Ba3Nb6Si4O26 (P-62m); r2SCAN + spin-orbit coupling; SOC-induced valence-band spin splitting 1 meV; spin-orbit-induced spin splitting in the conduction band 0.00 meV
orthorhombic Ga1 Mn1 O5 Sr2 (Fmmm); r2SCAN+U; absolute value of the nuclear quadrupole coupling constant of manganese 9.95 MHz; Mn NQR frequency ν_NQR (highest line) 2.79 MHz; zz component of the Ga electric-field-gradient tensor in its principal axis system -9.84 ×10²¹ V/m²; gallium electric field gradient (EFG) asymmetry parameter 0.62; absolute value of the nuclear quadrupole coupling constant of gallium 40.7 MHz; Ga NQR frequency ν_NQR (highest line) 21.6 MHz
monoclinic Ag1 Sc1 Se3 Sr1 (P21/m); DFT (r2SCAN); energy above the hull (EAH) 18 meV/atom; E_coh per atom 4.35 eV/atom; D_calc 5.40 g/cm³
huntite-type SmFe3(BO3)4; r2SCAN+U; μ_net without 4f moments 0.00 μB per formula unit